With PET-MAD-S 1.6 (machine-learned potential), we obtain for Ge1 Sn1 in P63mc, no. 186 an energy of mixing from Ge and Sn in the P63/mmc structure of 16.79 meV/atom.